Calculated properties

ScBeCF (R-3m) by rev-vdW-DF2 => ΔE_f -1.74 eV/atom
orthorhombic Pt₂CuCaO₆ (No. 65) by r²SCAN => shear elastic modulus 61 GPa, Young's modulus of elasticity 166 GPa
cubic Ta₄SrLi₃O₁₂ (No. 204) by r2SCAN+rVV10 => a-axis plasma energy ħω_p 2.74 eV, plasma frequency along the b axis 2.74 eV, intraband plasma frequency for c-axis polarisation 2.74 eV, ω_p (maximum over directions) 2.74 eV
orthorhombic Mg₂LiSbP (No. 63), (112) slab by r2SCAN+rVV10 => surface formation energy 0.62 J/m²
Ca2ScO3 (Immm) by r²SCAN => ρ 3.79 g/cc, ΔE vs. competing phases 92 meV/atom, cohesive energy 5.92 eV/atom, density of states at the Fermi energy 0.28 per eV per atom
tetragonal MgSrPF (No. 129) by HSE => calculated band gap E_g 2.47 eV
orthorhombic ordered Ra₂BaHf₂.₅Ti₀.₅O₉ (No. 38) by r²SCAN (remark: without LO-TO splitting) => maximum zone-center phonon frequency (no LO-TO splitting) 721 cm-1
tetragonal YCa₂C₆ (No. 139) by r²SCAN => ρ 2.98 g/cc, ΔE vs. competing phases 93 meV/atom, cohesive energy 6.20 eV/atom, density of states at the Fermi energy 0.14 per eV per atom
tetragonal Al₂SeO₆ (No. 136) by HSE => calculated band gap E_g 3.49 eV
YBiO3 (R3c) by HSE => volume per atom 16.4 Å³/atom
Li2HfAs2 (P-3m1) by TASK => excess of the minimum direct energy gap over E_g (DFT, TASK functional) 0.98 eV
trigonal In₃O₂ (No. 164), (0001) slab by GGA-PBEsol => electron work function 3.77 eV
monoclinic PdAg₂O₃ (No. 12) by AMSET without the carriers' screening of phonons (r2SCAN's bands fitted to HSE06's, with spin-orbit coupling) => electron mobility at 900 K (AMSET) 17 cm² V⁻¹ s⁻¹, (S²σ)_max (n-type, T = 900 K, AMSET) 26.1 μW/(cm K²), thermoelectric power from AMSET for 10¹⁹ electrons/cm³ at 900 K -487 μV/K, maximum figure of merit zT under electron doping at 900 K using an assumed lattice thermal conductivity 1.36, second-best-axis μ_n at 900 K computed with AMSET 14 cm² V⁻¹ s⁻¹, Fröhlich scattering rate for electrons in the pristine material at 900 K 98.7 per ps
ZnGeAs2 (Pbam) by r2SCAN+rVV10 => bulk modulus B_0 69 GPa
monoclinic GaSO₃Cl₂F (No. 8) by r2SCAN+rVV10 => ρ 2.51 g/cc, ΔE vs. competing phases 52 meV/atom, cohesive energy 3.77 eV/atom
Ca2ZnSiTe (P63/mmc), temperature: 300, mass of: Zn, mass: 24.3 by Boltzmann equation in r2SCAN, with Zn's mass set to 24.3 (remark: without scattering by electrons) => b-axis lattice thermal conductivity at 300 K (BTE, r2SCAN) with the atomic mass of one element changed 5.28 W/(m K), phonon thermal conductivity in the c direction at 300 K from the BTE with r2SCAN force constants and one element assigned a different mass 3.49 W/(m K)